DFT results

GGA-PBEsol predicts that HfN2V in P-6m2 has a near-Fermi-level density of states (DOS, window half-width ≈ 0.2 eV) of 0.434 states/eV per atom, a G_Hill of 155.2 GPa, a Young's modulus E in the Hill approximation of 396.0 GPa, a c11 of 507.4 GPa, a c12 of 181.3 GPa and a c13 of 164.2 GPa. GGA-PBE predicts that rocksalt AsSn has a c44 of 23.67 GPa. WC predicts that Cu6O5Pb in I4mm (remark: doubtful) has a near-Fermi-level density of states (DOS, window half-width ≈ 0.4 eV) of 0.598 states/eV per atom. PET-OMAD-S (machine-learned potential) predicts that ordered W0.5Mo0.5Si2 in P2 has a formation enthalpy of -0.48 eV/atom.